{"compound": "hexagonal AmCl3", "space_group": "P63/m", "system": "(0001) surface plane, 8.2 Å film", "method": "HSE", "max. atomic spin moment ms [Bohr magnetons]": 5.798}